Computed values

We ran MACE-MPA-0 (machine-learned potential) on Hf7NbIn4 (Cm) (remark: doubtful: the cell and its end members may not have kept one structure) and found that its ΔH_mix relative to Nb2In (Cmcm) and Hf2In (Cmcm) is -3.359 meV per atom. We ran HSEsol on Hf5Nb3In4 (Cm) (remark: doubtful: the cell and its end members may not have kept one structure) and found that its ΔH_mix relative to Nb2In (Cmcm) and Hf2In (Cmcm) is 17.09 meV per atom. When HfNb3In2 (P1) is calculated with r²SCAN (remark: doubtful: the cell and its end members may not have kept one structure), the ΔH_mix relative to Nb2In (Cmcm) and Hf2In (Cmcm) is 23.18 meV per atom.